tetragonal rutile O2Sn, Ga_Sn, charge 0, spin 1/2, about C2v symmetry, nucleus: Sn with 6 O at 2.05 to 2.09 Å, 3.72 Å from the atom with the most spin, mean of 2 alike by HSE06 hybrid DFT (remark: the isotropic part lacks core polarization) -> ¹¹⁹Sn isotropic hyperfine parameter 15.7 MHz, A_dip(¹¹⁹Sn) (A∥ = A_iso + 2A_dip) -0.43 MHz